Calculated properties

* tetragonal Ca3SnHf2O9 (space group P4/mmm, no. 123), at a pressure of 1.5 GPa: TPSS directionally averaged hole effective mass (harmonic mean) 1.333 m_0